Simulation summary

free-standing (112) slab of tetragonal (P42/nmc) Hf₀.₅Zr₀.₅O₂ with 8 cation layers, indexed using lattice parameters 3.6, 3.6 and 5.2 Å, Hf planes alternating with Zr planes, 1 additional peroxidic O per 37 Å² on each of the two surfaces
functional: r2SCAN on r2SCAN+rVV10 geometries
remark: not checked against measurements; rough, as the bare film leaves this phase
energy change from the bare film (per O added as a peroxide, taking up O2, negative if favorable): -0.078 eV